DFT results

LDA predicts that Na2Zn2O3 [P43212] (+2% biaxial strain in the (100) plane, other dimensions held) has an electron effective mass of 0.23 m0. PBE gives ordered WS<sub>1.75</sub>Se<sub>0.25</sub> [Pm] (remark: doubtful) an electron effective mass of 0.62 m0. PBEsol gives Al<sub>2</sub>GaInN<sub>6</sub>Sc<sub>2</sub> [C2] an electron effective mass of 0.70 m0. GLLB-SC predicts that inverse spinel magnesium gallate [Imma] (ε_[010] = -2.4%, uniaxial) has an electron effective mass of 0.32 m0. WC+SOC gives InN<sub>4</sub>Sc<sub>2</sub>Y [P2/m] an electron effective mass of 0.28 m0. PBE predicts that cubic perovskite SZO (+1% isotropic strain within the (111) plane) has an electron effective mass of 0.51 m0. r2SCAN+rVV10 gives H4MnO2Br2 [C2/m] (+2% uniaxial strain along [010]) (remark: not the ground state; doubtful) an electron effective mass of 1.89 m0. PBE+U predicts that thortveitite-type zinc pyrovanadate ((010)-plane biaxial strain: +3%, cell clamped out of plane) has an electron effective mass of 1.32 m0. mBJ gives Sr2PbTiO6 [P4/mmm] an electron effective mass of 0.25 m0. rev-vdW-DF2 gives tungsten trisulfide [P-42<sub>1</sub>m] (at 1.5 GPa) an electron effective mass of 1.20 m0. LDA gives lanthanum dititanate pyrochlore an electron effective mass of 0.88 m0. r2SCAN predicts that Cu<sub>7</sub>InO<sub>4</sub> [P2/m] (-1.5% isotropic strain within the (100) plane) has an electron effective mass of 0.24 m0. PBE predicts that magnesium metasilicate [R32] has an electron effective mass of 0.38 m0. LAK predicts that CdLu<sub>2</sub>S<sub>4</sub> thiospinel has an electron effective mass of 0.28 m0. AM05 predicts that AsBrCaCd [Pmm2] (at 1 GPa) has an electron effective mass of 0.24 m0. r2SCAN predicts that bütschliite C<sub>2</sub>CaK<sub>2</sub>O<sub>6</sub> (-3% isotropic strain within the (0001) plane) has an electron effective mass of 0.77 m0. PBEsol+D3 gives ordered Cd<sub>0.2</sub>Mg<sub>0.8</sub>S<sub>0.2</sub>Se<sub>0.8</sub> [Imm2] an electron effective mass of 0.19 m0. r2SCAN predicts that lead selenide [Cmcm] (using the PbS cell parameters) has an electron effective mass of 0.18 m0. Experiment gives unstrained PbSe (Fm-3m) an electron mass of 0.3 m_e (average weighted mass). LDA predicts that Ga<sub>2</sub>InN<sub>3</sub> [I-4m2] (ε_[001] = +2%, uniaxial) has an electron effective mass of 0.09 m0. PBE predicts that Al<sub>2</sub>HfO<sub>6</sub>Sr [P-3m1] has an electron effective mass of 1.39 m0. r2SCAN predicts that LiLaHfTiO6 [F-43m] has an electron effective mass of 0.67 m0. PBEsol predicts that pyrochlore Lu2Zr2O7 [Fd-3m] has an electron effective mass of 0.54 m0. r2SCAN gives LaLuMgO<sub>4</sub> [I4mm] (at 3 GPa) an electron effective mass of 0.55 m0. r2SCAN predicts that GeN<sub>2</sub>OSi [P2<sub>1</sub>] has an electron effective mass of 0.42 m0. PBE predicts that AlGa<sub>2</sub>N<sub>4</sub>Y [Pm] has an electron effective mass of 0.19 m0. r2SCAN predicts that K2HF [P4/mmm] (+1% biaxial strain in the (110) plane) has an electron effective mass of 0.75 m0. LDA gives ordered In<sub>0.5</sub>Al<sub>0.5</sub>N [P-6m2] (using the ScAlN<sub>2</sub> cell parameters) an electron effective mass of 0.20 m0. GFN1-xTB (tight binding) gives ordered Ge<sub>0.5</sub>Si<sub>2.5</sub>N<sub>4</sub> [Pm] an electron effective mass of 0.88 m0. PBE+D4 predicts that GaK<sub>2</sub>NaP<sub>2</sub> [Ibam] (ε_[010] = +1.5%, uniaxial) has an electron effective mass of 0.17 m0. PBEsol gives ordered Mg<sub>0.5</sub>Hg<sub>0.5</sub>Se [Pm] (+1% isotropic strain within the (001) plane) an electron effective mass of 0.07 m0. PBEsol predicts that ordered GaP<sub>0.6</sub>As<sub>0.4</sub> [R3m] has an electron effective mass of 0.09 m0. PBE gives LaScO3 [P3m1] an electron effective mass of 1.04 m0.